1. w-aluminum nitride, Ge–C defect pair (Ge(Al)–C(N)), charge -1, spin 1/2, about Cs symmetry, nucleus: N with 3 Al at 1.85 to 1.87 Å and 1 Ge at 2.02 Å, 2.02 Å from the atom with the most spin, mean of 2 alike: DFT-HSE06 (remark: this charge is never the stable one) isotropic ¹⁴N hyperfine coupling a 70.3 MHz, axial ¹⁴N hyperfine coupling b (A∥ = a + 2b) 6.10 MHz, quadrupole coupling eQVzz/h of ¹⁴N 1.20 MHz, field-gradient asymmetry η 0.44, net spin on the atom (in its Voronoi cell) 0.141 electrons, net s spin on the atom (in its PAW sphere) 0.023 electrons